Within PBEsol, a single tungsten adatom on the (0001) surface of ruthenium with quarter-monolayer nitrogen coverage (remark: the added element's arrangement is assumed) is found to have a closest N separation at the energetically most favourable adsorption site of 1.88 Å, an elevation above the unadsorbed surface's outermost atom at the energetically lowest site of 0.82 Å, a net atomic charge from Bader analysis at the most stable site of 0.83 e and an abs(μ_spin) on the adatom (Hirshfeld, lowest site) of 0.00 μ_B.
a single adsorbed In atom on θ-TaN(0001) bearing a full NH layer at the next N positions was studied in rev-vdW-DF2 (remark: an idealized termination), where its closest N separation at the energetically most favourable adsorption site equals 2.42 Å, its elevation above the unadsorbed surface's outermost atom at the energetically lowest site equals 0.78 Å, its net atomic charge from Bader analysis at the most stable site equals 0.62 e and its abs(μ_spin) on the adatom (Hirshfeld, lowest site) equals 0.00 μ_B.
Within r2SCAN+rVV10, Cr_1 on clean AlN(10-10) is found to have a dTS(ad–N), shortest, lowest-barrier hop of 1.90 Å, a saddle-point height over the outermost atom of the clean surface, lowest-energy hopping path of 1.77 Å, a Bader charge at the transition state of the lowest-barrier hop of 0.41 e and a magnitude of the Hirshfeld atomic spin population N↑ − N↓ of the adatom at the easiest hop's saddle point of 4.14 μ_B.
Within r2SCAN+rVV10, a single Pd adatom on bare ZrN(100) (remark: the program warned about an electronic state) is found to have a closest N separation at the energetically most favourable adsorption site of 2.07 Å, an elevation above the unadsorbed surface's outermost atom at the energetically lowest site of 1.86 Å, a net atomic charge from Bader analysis at the most stable site of -0.68 e and an abs(μ_spin) on the adatom (Hirshfeld, lowest site) of 0.60 μ_B.
a single Mn adatom on monolayer h-BN was studied in r2SCAN+rVV10, where its dTS(ad–N), shortest, lowest-barrier hop equals 3.46 Å, its saddle-point height over the outermost atom of the clean surface, lowest-energy hopping path equals 3.35 Å, its Bader charge at the transition state of the lowest-barrier hop equals 0.05 e and its magnitude of the Hirshfeld atomic spin population N↑ − N↓ of the adatom at the easiest hop's saddle point equals 5.01 μ_B.